SiF3I on the Co/Si-terminated (100) surface of CoSi
functional: rev-vdW-DF2
shortest bond from adsorbate I to surface Co: 2.60 Å
F-Si bond length within the adsorbate: 1.58 Å
Si-I bond length within the adsorbate: 2.46 Å

gaseous AlMe2(NH3), name: amminedimethylaluminium
functional: binary-encounter-Bethe (BEB) theory on Hartree-Fock orbitals with an ωB97M-V threshold
remark: not checked against measurements
total electron-impact ionization cross section at 8 eV: 0.988 Å²
total electron-impact ionization cross section at 10 eV: 1.67 Å²
total electron-impact ionization cross section at 12 eV: 2.47 Å²
total electron-impact ionization cross section at 15 eV: 3.98 Å²
total electron-impact ionization cross section at 20 eV: 6.79 Å²
total electron-impact ionization cross section at 30 eV: 10.5 Å²